{"compound": "a free-standing (101) film of 6 cation layers cut from tetragonal (P42/nmc) HfO2", "system": "indexed on a 3.6 × 3.6 × 5.2 Å cell, bare, doped with 2 Nd for Hf and 1 O vacancy per 45 Å² cell, dopants in the outermost cation layer", "method": "r2SCAN+rVV10", "remark": "not checked against measurements; the doped film is only metastable", "mean effective coordination number (ECoN) of Nd": 6.45, "average Nd bond length [Å]": 2.399, "⟨q_Bader⟩ of Nd [e]": 2.17, "closest Nd···Nd contact distance [Å]": 3.53, "shortest Nd–V_O distance [Å]": 4.08, "mean per-bond change in bond vector at large distances from the dopants [Å]": 0.02}